compound	space group	functional	elastic tensor component C44 [GPa]	Poisson's ratio (Hill)	longitudinal wave velocity of the polycrystalline aggregate [km/s]	polycrystalline transverse sound velocity [km/s]	elastic Debye temperature θD [K]
In3Pt2Zn	#160	PET-OMat-S (machine-learned potential)	12.18	0.420	3.247	1.208	146.8
In2CO	#123	MACE-MPA-0 (machine-learned potential)	76.96	0.318	5.158	2.664	371.2